r2SCAN predicts that ScMg2Au3 [P-3m1, no. 164] has a DOS(EF) of 0.42 per eV per atom.